Compound & Functional & Mo-H distance in the transition state (breaking bond) [Å] & Magnitude of the transition state's imaginary frequency (rigid slab) [cm-1] & Net Bader charge on the adsorbate in the transition state [e] & Zero-point correction to the forward barrier [eV] \\
\hline
the reaction MoH2(Cp)* → MoH(Cp)* + H* on Mo(321) & rev-vdW-DF2 & 3.14 & 646 & -1.71 & -0.04 \\